## monoclinic Sr3P14 (space group P2_1/c)
r²SCAN+rVV10 results
total magnetic moment per atom: 0.00 μB per atom